When monoclinic Ag1 B2 Cu1 S2 Se2 (C2, monoclinic) ((010)-plane biaxial strain: -1.6%) is calculated with r2SCAN, the atomic volume is 16.3 Å^3/atom. When hexagonal Ni3 Ta1 (P6₃/mmc, hexagonal) is calculated with PBEsol, the heat of formation is -0.37 eV per atom. When cubic Cu2 Ga1 Mg1 (Fm3̄m, cubic) is calculated with HSE06, the atomic volume is 14.1 Å^3/atom. We ran PBEsol on cubic Ca4 Li1 N6 P3 (Im3̄m, cubic) and found that its VRH Poisson's ratio is 0.265, its longitudinal acoustic velocity (polycrystalline average) is 6.488 km s⁻¹, its transverse elastic wave velocity in the polycrystal is 3.669 km s⁻¹ and its elastic Debye temperature θD is 499.8 K.